HISS predicts that Ta8Co2AlGa (space group P422) (-1% biaxial strain in the (001) plane) has a calculated bandgap of 0.00 eV.

r2SCAN meta-GGA gives Rb4BeAsP (space group R3m) a volume per atom of 37.4 Å³ per atom.

r2SCAN meta-GGA predicts that Cs2NaVI6 (space group P-3m1) (+1.5% shear strain between [1-100] and [0001]) has a mean nearest-neighbor separation of 3.077 Å, a shortest Na nearest-neighbour distance of 3.098 Å and a maximum first-shell bond length around sodium of 3.109 Å.

M08-SO gives Au1 Ca1 La1 S1 Se2 (space group No. 63) (under 2 GPa pressure) a calculated minimum direct energy gap of 4.009 eV.